First-principles data

compound	space group	theory	remark	maximum zone-center phonon frequency (no LO-TO splitting) [cm^-1]
MgSc4CdAl2	R-3m	DFT (LDA)	without LO-TO splitting	289